First-principles data

HSE06 gives TaTiRu6 in P4/mmm a formation energy of -0.2 eV per atom.
In experiments on Pb2O3 (P21/c), the formation enthalpy is -491.7 kJ/mol (298 K). r2SCAN gives Pb2O3 in R-3 (remark: doubtful: it relaxed to a cell whose proportions differ from the given one's by over 8%) a formation energy of -1.1 eV per atom.
LDA gives Zr4N3O in Cmmm, #65 a formation energy of -2.4 eV per atom.
r2SCAN gives Na2AcLaSe4 in P2/m, #10 a formation energy of -2.0 eV per atom.
HSE06 gives TaMo5Pt2 in P-4m2, #115 (remark: doubtful: it includes the strain energy of another functional's geometry) a formation energy of -0.2 eV per atom.
r²SCAN+D4 gives Be2Cd3S3Se2 in R3m (remark: doubtful: it includes the strain energy of another functional's geometry) a formation energy of -0.8 eV per atom.
r²SCAN+rVV10 gives Mn3Pt in P63/mmc (remark: doubtful: a missing or small moment may come from starting with too little spin, or none) a formation energy of 0.1 eV per atom.
r2SCAN gives CdSnPSb in I212121 a formation energy of -0.1 eV per atom.